First-principles data

According to Boltzmann equation in the hybrid HSE06, Ba3La(BO3)3 (space group R-3) (temperature: 300) has an orientationally averaged κph at T = 300 K from the BTE with HSE06 force constants of 0.78 W/(m K), a phonon thermal conductivity κph in the direction where it is lowest, from the Boltzmann equation with HSE06 at 300 K of 0.72 W/(m K), a κL anisotropy (max/min) at 300 K from the HSE06 phonon BTE of 1.23, a mean relative phonon linewidth at 300 K (BTE, HSE06) of 7.74 % and a proportion of lattice thermal conductivity due to interband phonon tunnelling at 300 K (Boltzmann transport, HSE06) of 49.37 %. According to Boltzmann equation in the hybrid HSE06, CsCuO (space group I4/mmm) (temperature: 300) has an orientationally averaged κph at T = 300 K from the BTE with HSE06 force constants of 0.84 W/(m K), a phonon thermal conductivity κph in the direction where it is lowest, from the Boltzmann equation with HSE06 at 300 K of 0.82 W/(m K), a κL anisotropy (max/min) at 300 K from the HSE06 phonon BTE of 1.06, a mean phonon Γ/ω (HSE06, 300 K) of 4.7 % and a relative coherence contribution to the lattice thermal conductivity at 300 K (HSE06) of 18 %. At the Boltzmann equation in the hybrid HSE06 level, InVO4 (space group P21/m) (temperature: 300) shows an orientationally averaged κph at T = 300 K from the BTE with HSE06 force constants of 6.09 W/(m K), a κL along the lowest-κL direction (HSE06, 300 K) of 3.94 W/(m K), a κ_lat anisotropy (most conductive over least conductive direction) at T = 300 K in HSE06 of 2.3, a mean phonon Γ/ω (HSE06, 300 K) of 2.4 % and a proportion of lattice thermal conductivity due to interband phonon tunnelling at 300 K (Boltzmann transport, HSE06) of 6.24 %. According to Boltzmann equation in the hybrid HSE06, MgBe2N2 (space group P-3m1) (temperature: 300, grain: 20) has an orientationally averaged κph at T = 300 K from the BTE with HSE06 force constants of 43.30 W/(m K), a phonon thermal conductivity κph in the direction where it is lowest, from the Boltzmann equation with HSE06 at 300 K of 29.68 W/(m K), a κL anisotropy (max/min) at 300 K from the HSE06 phonon BTE of 1.69, a mean relative phonon linewidth at 300 K (BTE, HSE06) of 0.69 %, a proportion of lattice thermal conductivity due to interband phonon tunnelling at 300 K (Boltzmann transport, HSE06) of 0.64 % and a directionally averaged HSE06 κL at 300 K with 20 nm grains of 16.2 W/(m K). According to Boltzmann equation in the hybrid HSE06, CaHfO3 (space group R-3) (temperature: 300) has an orientationally averaged κph at T = 300 K from the BTE with HSE06 force constants of 9.28 W/(m K), a phonon thermal conductivity κph in the direction where it is lowest, from the Boltzmann equation with HSE06 at 300 K of 7.61 W/(m K), a κL anisotropy (max/min) at 300 K from the HSE06 phonon BTE of 1.33, a mean relative phonon linewidth at 300 K (BTE, HSE06) of 1.76 % and a proportion of lattice thermal conductivity due to interband phonon tunnelling at 300 K (Boltzmann transport, HSE06) of 3.12 %. At the Boltzmann equation in the hybrid HSE06 level, SrIr2O4 (space group P21/m) (temperature: 300) shows an orientationally averaged κph at T = 300 K from the BTE with HSE06 force constants of 22.47 W/(m K), a κL along the lowest-κL direction (HSE06, 300 K) of 7.43 W/(m K), a κ_lat anisotropy (most conductive over least conductive direction) at T = 300 K in HSE06 of 4.2, a mean phonon Γ/ω (HSE06, 300 K) of 0.6 % and a proportion of lattice thermal conductivity due to interband phonon tunnelling at 300 K (Boltzmann transport, HSE06) of 1.32 %. According to Boltzmann equation in the hybrid HSE06, LiTaIrAl (space group F-43m) (temperature: 300) has an orientationally averaged κph at T = 300 K from the BTE with HSE06 force constants of 41.25 W/(m K), a phonon thermal conductivity κph in the direction where it is lowest, from the Boltzmann equation with HSE06 at 300 K of 41.25 W/(m K), a κL anisotropy (max/min) at 300 K from the HSE06 phonon BTE of 1.00, a mean phonon Γ/ω (HSE06, 300 K) of 0.4 % and a proportion of lattice thermal conductivity due to interband phonon tunnelling at 300 K (Boltzmann transport, HSE06) of 0.57 %. At the Boltzmann equation in the hybrid HSE06 level, Ca2HgAsP (space group Cmc21) (temperature: 300) shows an orientationally averaged κph at T = 300 K from the BTE with HSE06 force constants of 0.76 W/(m K), a phonon thermal conductivity κph in the direction where it is lowest, from the Boltzmann equation with HSE06 at 300 K of 0.53 W/(m K), a κL anisotropy (max/min) at 300 K from the HSE06 phonon BTE of 1.82, a mean relative phonon linewidth at 300 K (BTE, HSE06) of 5.80 % and a proportion of lattice thermal conductivity due to interband phonon tunnelling at 300 K (Boltzmann transport, HSE06) of 24.11 %. According to Boltzmann equation in the hybrid HSE06, CuPN2 (space group I-42d) (temperature: 300) has an orientationally averaged κph at T = 300 K from the BTE with HSE06 force constants of 18.60 W/(m K), a κL along the lowest-κL direction (HSE06, 300 K) of 17.0 W/(m K), a κL anisotropy (max/min) at 300 K from the HSE06 phonon BTE of 1.23, a mean relative phonon linewidth at 300 K (BTE, HSE06) of 2.15 % and a proportion of lattice thermal conductivity due to interband phonon tunnelling at 300 K (Boltzmann transport, HSE06) of 1.80 %. According to Boltzmann equation in the hybrid HSE06, La10Se9S10 (space group P-4) (temperature: 300) has an orientationally averaged κph at T = 300 K from the BTE with HSE06 force constants of 1.83 W/(m K), a phonon thermal conductivity κph in the direction where it is lowest, from the Boltzmann equation with HSE06 at 300 K of 1.79 W/(m K), a κL anisotropy (max/min) at 300 K from the HSE06 phonon BTE of 1.08, a mean phonon Γ/ω (HSE06, 300 K) of 1.8 % and a relative coherence contribution to the lattice thermal conductivity at 300 K (HSE06) of 15 %. At the Boltzmann equation in the hybrid HSE06 level, Zn2SnAs2Se (space group I-4m2) (temperature: 300) shows an orientationally averaged κph at T = 300 K from the BTE with HSE06 force constants of 13.96 W/(m K), a phonon thermal conductivity κph in the direction where it is lowest, from the Boltzmann equation with HSE06 at 300 K of 10.16 W/(m K), a κL anisotropy (max/min) at 300 K from the HSE06 phonon BTE of 1.56, a mean relative phonon linewidth at 300 K (BTE, HSE06) of 1.01 % and a proportion of lattice thermal conductivity due to interband phonon tunnelling at 300 K (Boltzmann transport, HSE06) of 0.73 %. At the Boltzmann equation in the hybrid HSE06 level, AlVO4 (space group Cmm2) (temperature: 300) shows an orientationally averaged κph at T = 300 K from the BTE with HSE06 force constants of 15.10 W/(m K), a κL along the lowest-κL direction (HSE06, 300 K) of 10.9 W/(m K), a κL anisotropy (max/min) at 300 K from the HSE06 phonon BTE of 1.76, a mean relative phonon linewidth at 300 K (BTE, HSE06) of 2.15 % and a proportion of lattice thermal conductivity due to interband phonon tunnelling at 300 K (Boltzmann transport, HSE06) of 3.29 %. According to Boltzmann equation in the hybrid HSE06, Mg3MoN4 (space group P-43m) (temperature: 300) has an orientationally averaged κph at T = 300 K from the BTE with HSE06 force constants of 46.44 W/(m K), a κL along the lowest-κL direction (HSE06, 300 K) of 46.4 W/(m K), a κL anisotropy (max/min) at 300 K from the HSE06 phonon BTE of 1.00, a mean relative phonon linewidth at 300 K (BTE, HSE06) of 0.50 % and a proportion of lattice thermal conductivity due to interband phonon tunnelling at 300 K (Boltzmann transport, HSE06) of 0.81 %. At the Boltzmann equation in the hybrid HSE06 level, TlBiO3 (space group R3c) (temperature: 300) shows an orientationally averaged κph at T = 300 K from the BTE with HSE06 force constants of 2.32 W/(m K), a phonon thermal conductivity κph in the direction where it is lowest, from the Boltzmann equation with HSE06 at 300 K of 2.16 W/(m K), a κL anisotropy (max/min) at 300 K from the HSE06 phonon BTE of 1.12, a mean relative phonon linewidth at 300 K (BTE, HSE06) of 5.18 % and a proportion of lattice thermal conductivity due to interband phonon tunnelling at 300 K (Boltzmann transport, HSE06) of 18.16 %. At the Boltzmann equation in the hybrid HSE06 level, CuSiF6 (space group P-1) (temperature: 300) (remark: without scattering by spins) shows an orientationally averaged κph at T = 300 K from the BTE with HSE06 force constants of 3.62 W/(m K), a κL along the lowest-κL direction (HSE06, 300 K) of 2.22 W/(m K) and a κ_lat anisotropy (most conductive over least conductive direction) at T = 300 K in HSE06 of 2.2. At the Boltzmann equation in the hybrid HSE06 level, TlCuCd2Sb2Se4S2 (space group I-42m) (temperature: 300) shows an orientationally averaged κph at T = 300 K from the BTE with HSE06 force constants of 0.28 W/(m K), a phonon thermal conductivity κph in the direction where it is lowest, from the Boltzmann equation with HSE06 at 300 K of 0.27 W/(m K), a κL anisotropy (max/min) at 300 K from the HSE06 phonon BTE of 1.15, a mean phonon Γ/ω (HSE06, 300 K) of 6.7 % and a relative coherence contribution to the lattice thermal conductivity at 300 K (HSE06) of 54 %.